First-principles data

## C3K2N4O5 (P21/c)
r²SCAN results
r2SCAN gap without the coupling: 1.97 eV

## CuFeNi6 (P-6m2)
r²SCAN results
shear modulus: 85.6 GPa
Young's modulus: 226 GPa
Poisson ratio: 0.32
density: 9.06 g/cm³
hydrostatic bulk modulus: 206 GPa
universal anisotropy index: 0.30

## SrRhGeN (P4/nmm)
r²SCAN results
interband ε2 (3 eV): 7.9
interband ε2 (5 eV): 4.8

## BaO8P2Pd (C2/m)
r²SCAN results
bulk modulus: 73 GPa

## InIrO6Ti (P42nm)
r²SCAN results
field gradient Vzz (In): 7.61 ×10²¹ V/m²
field gradient's asymmetry (In): 0.64
quadrupole coupling size (In): 142 MHz
highest NQR line (In): 22.9 MHz
field gradient Vzz (Ti): 3.32 ×10²¹ V/m²
field gradient's asymmetry (Ti): 0.51

## Cl5LiPuTl (C2/c)
HSE results
computed band gap: 3.51 eV

## FeRh4Sc3 (P4/mmm)
r²SCAN results
log moment slope with log volume: 0.49
hydrostatic bulk modulus: 158 GPa

## Sc2Zr3Zn2 (R3m)
r²SCAN results
nearest neighbours (Zr–Zr): 2.79 Å
nearest neighbours (Sc–Zn): 2.81 Å
nearest neighbours (Zr–Zn): 2.83 Å

## monocalcium dialuminate (CaAl4O7) (C2/c)
r²SCAN + SOC results
r2SCAN gap with the coupling: 4.77 eV

## In2MoO6 (P42/mnm)
HSE results
computed least direct gap: 2.32 eV
computed band gap with spin-orbit coupling: 2.32 eV

## CuPt4Sc5 (P4/mmm)
r²SCAN results
states at Fermi level with spin-orbit coupling: 0.50 per eV per atom
cohesive energy with spin-orbit coupling: 5.54 eV/atom

## Ca4PtGa3 (Pmm2)
r²SCAN results
resistivity times mean free path along worst axis: 55.0 ×10⁻¹⁶ Ω m²